Computed values

Formula	Space group	Case	Functional	Theoretical band gap [eV]
HfNbCGa	P63mc, no. 186	in the unit cell of HfNbCSn	HISS	0.00
BeZnGe2P2As2	P1	-	MS-PBEl	1.17